DFT results

CN3Zr4 [R-3m, #166] was studied in DFT-PBE, where its lattice constant a equals 3.273 Å and its length of lattice vector c equals 32.04 Å.

AlAs [Cmc2_1, #36] (biaxially strained by -1% in the (10-10) plane) was studied in DFT-PBEsol, where its lattice constant a equals 3.971 Å, its b-axis lattice constant equals 6.995 Å and its length of lattice vector c equals 6.527 Å.

CSi5 [P3m1, #156] was studied in DFT-PBE, where its lattice constant a equals 3.616 Å, its length of lattice vector c equals 9.030 Å, its crystallographic density D_x equals 2.476 g/cc, its average nearest-neighbor distance ⟨d_NN⟩ equals 2.142 Å and its shortest interatomic distance equals 1.924 Å.

Li2PdIn [F-43m] was studied in DFT-PBEsol, where its lattice constant a equals 6.305 Å.

Within DFT-PBEsol, Mg5O6Zn [Cmmm, #65] is found to have a lattice constant a of 4.222 Å, a b-axis lattice constant of 12.67 Å, a length of lattice vector c of 4.221 Å, a crystallographic density D_x of 4.163 g/cc, an average nearest-neighbor distance ⟨d_NN⟩ of 2.102 Å and a shortest interatomic distance of 2.094 Å.

Ni_Ag in NaCl-type AgCl (1 out of 16) was studied in DFT-PBEsol, where its lattice constant a equals 5.427 Å, its average distance from the dopant site to its 6 nearest neighbors equals 2.468 Å and its change in average atomic volume equals -0.945 %.

Ca_La in B6La [Pm-3m, #221] (1 out of 4) was studied in DFT-r2SCAN, where its lattice constant a equals 4.148 Å, its average distance from the dopant site to its 24 nearest neighbors equals 3.049 Å and its change in average atomic volume equals -0.298 %.

Al3O6Y [R3, #146] was studied in DFT (LDA), where its lattice constant a equals 4.979 Å, its length of lattice vector c equals 13.03 Å, its crystallographic density D_x equals 4.733 g/cc, its average nearest-neighbor distance ⟨d_NN⟩ equals 1.888 Å and its avg. distance from Al to its 6 NNs equals 1.911 Å.

Within DFT-PBEsol, Li_Zn in Al3GaO8Zn2 [R-3m, #166] (1 out of 4) is found to have a lattice constant a of 5.727 Å, a length of lattice vector c of 14.28 Å, an average distance from the dopant site to its 4 nearest neighbors of 1.965 Å and a change in average atomic volume of -0.526 %.

Hf2NiRu [Fm-3m, #225] was studied in DFT-PBE, where its lattice constant a equals 6.448 Å, its crystallographic density D_x equals 12.80 g/cc, its average nearest-neighbor distance ⟨d_NN⟩ equals 2.792 Å and its shortest interatomic distance equals 2.792 Å.

Within DFT-PBEsol, Sn_Sb in In2PSb [R-3m, #166] (dopant: Sn, 25%) is found to have a lattice constant a of 3.919 Å, a length of lattice vector c of 21.52 Å, an average distance from the dopant site to its 6 nearest neighbors of 3.069 Å and a change in average atomic volume of 0.123 %.

Within DFT-PBEsol, AsNa3S4 [I-43m, #217] is found to have a lattice constant a of 6.987 Å, a crystallographic density D_x of 2.650 g/cc, an average nearest-neighbor distance ⟨d_NN⟩ of 2.443 Å and a shortest interatomic distance of 2.194 Å.